{"formula": "an O vacancy with added F near the interface of amorphous Al2O3 on SnO(001)", "case": "1.1 Å into the amorphous Al2O3 from interface 1", "xc": "TASK", "remark": "one site in one model; shallow levels aren't counted; includes a wider rearrangement of the stack", "energetically favoured charge state with E_F at the top of the SnO valence band [e]": 1, "stable charge q at the SnO conduction-band edge Fermi level position [e]": -1}